{"formula": "Co3GaAl2In", "sg": "C2/m", "xc": "DFT-r2SCAN", "remark": "doubtful", "ΔH_mix relative to Co3GaAl3 (R-3m) and Co3GaIn3 (R-3m) [meV per atom]": 49.86}